Calculated properties

## Hf2NbC3 (Immm)
r²SCAN results
DOS within ~0.4 eV of EF: 0.225 states/eV per atom

## CsCrS2 (R-3m), (11-20) surface, 3.7 Å film
r²SCAN results
maximum spin magnetic moment on a single atom: 2.771 μ_B

## SnNbVS6 (Cm), sheet, 1 layer
PBE results
remark: doubtful: it includes the strain energy of another functional's geometry
heat of formation: -0.67 eV per atom

## Ga3AlO6 (Cm)
MACE-MPA-0 (machine-learned potential) results
heat of formation: -2.29 eV per atom

## PbSi2Ge3 (I-4m2)
PBEsol results
atomic volume: 24.3 Å^3/atom

## TaWS4 (C2/m)
PBE+D3(BJ) results
length of lattice vector a: 24.58 Å
b-axis lattice constant: 3.233 Å
cell length c: 5.607 Å
density ρ: 7.546 g/cm³
nearest-neighbor distance averaged over all atoms: 2.423 Å
β angle of the conventional unit cell: 103.1 °

## MgS2 (11-20) surface (R-3m), thickness t = 3.9 Å
MACE-MPA-0+D3(BJ) (machine-learned potential) results
surface energy: 0.74 J/m2

## Cs2CdClF3 (Immm)
PBE+D3(BJ) results
directionally averaged hole effective mass (harmonic mean): 0.901 m₀
highest zone-center phonon frequency of the computed cell: 331.2 1/cm

## AuGa, (001) film, about 13 Å thick, with Zn for the outermost Ga
PBE results
workfunction: 4.22 eV

## CoPd (R-3m), neutral V_Co, simulation box of 32 atoms
PBEsol results
DOS within ~0.4 eV of EF: 1.199 states/eV per atom
spin polarization around the Fermi energy: -68.58 %
net spin magnetisation per cell: 32.32 μ_B
maximum spin magnetic moment on a single atom: 1.902 μ_B

## bismuth, film, in (0001) orientation,, thickness ≈ 8 Å, Sn substituted for the outermost Bi
PBE+D3(BJ)+SOC results
workfunction: 4.23 eV

## Hf2Zr2S5Se3 (Cm), freestanding sheet, number of layers: 1
PBE+D3(BJ) results
heat of formation: -1.45 eV per atom

## TiMoN2 (P-6m2), O_N, substituted fraction x = 1/18
LDA results
DOS within ~0.4 eV of EF: 0.328 states/eV per atom

## CuHfTiSb3 (Pmm2), neutral Cu_i, simulation box of 24 atoms
LDA results
DOS within ~0.4 eV of EF: 0.591 states/eV per atom

## Cu2InGaO4 (P-3m1)
PBE results
modulus of rigidity (Hill average): 41.71 GPa
isotropic Young's modulus in the Voigt–Reuss–Hill (VRH) scheme: 113.1 GPa
C11: 170.6 GPa
C12: 78.73 GPa

## willemite-II silicon nitride, In_Si, substituted fraction x = 1/12
PBE results
remark: doubtful
calculated largest eigenvalue gap in the neighborhood of the Fermi level: 3.731 eV
lab value: undoped Si3N4 (amorphous): band gap 5.0 eV (298 K)

## InAlSbBi (11-20) surface (R3m), thickness t = 6.9 Å
SCAN results
conduction band minimum below the vacuum level: 4.57 eV

## CdZn2O3 (P21), Ni substituting for Zn (site 2 of 2), 1 in 8
HSE06 results
calculated largest eigenvalue gap in the neighborhood of the Fermi level: 1.200 eV
calculated gap between the highest occupied and lowest unoccupied levels: 1.200 eV
net spin magnetisation per cell: 2 μ_B
maximum spin magnetic moment on a single atom: 1.662 μ_B

## Hf3TiC4 (R-3m), (11-20) surface, 8.0 Å film
SevenNet-l3i5 (machine-learned potential) results
surface energy: 3.17 J/m2

## InAlAsSb (11-20) surface (P3m1), thickness t = 13.0 Å
MACE-MPA-0 (machine-learned potential) results
surface energy: 0.45 J/m2

## In4GaPAs4 (I-4m2)
revTPSS results
remark: doubtful: it includes the strain energy of another functional's geometry
heat of formation: -0.18 eV per atom

## rutile GeO2 (P42/mnm), (001) surface, 7.3 Å film
PBE results
nearest-neighbor distance averaged over all atoms: 1.843 Å
distance between the top and bottom atomic planes of the slab: 6.147 Å
shortest interatomic distance: 1.798 Å

## O3-NaTiO2, Co_Ti, substituted fraction x = 1/7
LDA results
remark: doubtful: it includes the strain energy of another functional's geometry
ΔE_sub: 4.04 eV

## LaNiBP (P4/nmm)
MACE-MPA-0 (machine-learned potential) results
atomic volume: 16.7 Å^3/atom

## Sr2MgB2O6 (C2/m), Ge_B, 25% Ge doping
PBE results
net spin magnetisation per cell: 0.999 μ_B
maximum spin magnetic moment on a single atom: 0.281 μ_B

## AuCu2Sn3 (C2/m), (100) surface, 10.9 Å film
LDA results
surface energy: 1.10 J/m2

## LaCu2Ge2 (I4/mmm), Si_Ge, 10% Si doping
r2SCAN+SOC results
DOS within ~0.4 eV of EF: 0.262 states/eV per atom

## K2NaAlAs2 (Ibam)
PBE results
atomic volume: 28.0 Å^3/atom

## SrZnAlSi2 (P3m1)
PBE+D4 results
atomic volume: 21.9 Å^3/atom

## Ca2AuN (P21/m), neutral O_i, simulation box of 32 atoms
B3LYP+D3(BJ)-ATM results
remark: doubtful: the step to a band edge, which was taken from another method's bands, may not hold here
calculated gap between the highest occupied and lowest unoccupied levels: 0.000 eV

## Si2GeP3, freestanding sheet
HSE06@PBE results
calculated band gap Eg: 2.48 eV

## Nb2Mn, (0001) film, about 11 Å thick ({111} on the underlying cubic axes), with Ta for the outermost Nb
PBEsol results
workfunction: 3.64 eV